Computed values

When a B antisite on the N site neighboring substitutional Mg on the B site in hexagonal boron nitride (at the measured lattice, charge +1, atom: B with 2 N at 1.45 to 1.46 Å, 1.5 Å from the defect) is calculated with HSE06 ΔSCF on r2SCAN geometries (remark: such values missed their lab check, which had only other elements), the binding-energy shift of the B 1s photoemission peak from its position in the defect-free material is -0.41 eV.